compound; space group; method; formation energy per atom [eV per atom]
La1 Si4 Sr1; I-4m2, no. 119; r²SCAN; -0.57
Ga1 Se2 Y3; Immm, no. 71; r²SCAN; -1.66
Cr1 Cs1 Li1 Te3; P2₁/m, no. 11; r2SCAN+rVV10; -0.80
Cu4 Ge2 Sc3 Si2; Immm, no. 71; r²SCAN; -0.62
Ag1 Cr1 O4; P2₁/c, no. 14; r²SCAN; -1.18
Au12 Cu3 V1; P4/mmm, no. 123; r²SCAN; -0.02
O4 Pt1 Zn2; Imma, no. 74; r²SCAN; -1.22
Mg2Pd5Si; Pbam; r²SCAN; -0.72
Nb2 Ta8 Zr1; C2/m, no. 12; r²SCAN; 0.05
Ca1 O6 Pt2; P-31m, no. 162; r²SCAN; -1.14
Pr2Ni2Cd; P4/mbm; r²SCAN; -0.30
Ba3Ga2Pb2; Immm; r²SCAN; -0.69
RbK2Tl2Cl5; Immm; r2SCAN+rVV10; -1.84
Np3 O12 Pb1 Tl2; C2/m, no. 12; r2SCAN+U; -2.20
Ba3Ni2P4; C2/m; r²SCAN; -0.93
La2AgAl3; Cm; r²SCAN; -0.48
ZrBeSi; P63/mmc; r²SCAN; -0.79
Mn1 Pd2; C2/m, no. 12; r²SCAN; -0.43
Al1 Cu1 Ni1; Cmcm, no. 63; r²SCAN; -0.41
Bi2 Sn1 Zr6; P-62m, no. 189; r²SCAN; -0.46
Se1 Te1 Y1; Immm, no. 71; r2SCAN+rVV10; -1.67
LaPd2F8; C2/m; r²SCAN; -2.52
hexagonal FeInO₃; -; r2SCAN+U; -1.81
Ge1 Nb4 Ni1; P4/mcc, no. 124; r²SCAN; -0.30
SiBr₂ (silicon dibromide); C2/c, no. 15; r2SCAN+rVV10; -0.69
K3EuGe3O8(OH)2; Pnma; r²SCAN; -2.00
Ce2 I2 P1; P-3m1, no. 164; r2SCAN+rVV10; -1.71
Fr6H5Br; C2/m; r2SCAN+rVV10; -0.49
Rb1 S2 Tb1; R-3m, no. 166; r2SCAN+rVV10; -2.18
K3 Na2 P3 Si1; Cmce, no. 64; r2SCAN+rVV10; -0.56
F6 H6 Li1 O2 Ti1; C2/m, no. 12; r2SCAN+U+rVV10; -2.15
Bi2 O7 Y2; P2₁, no. 4; r²SCAN; -2.28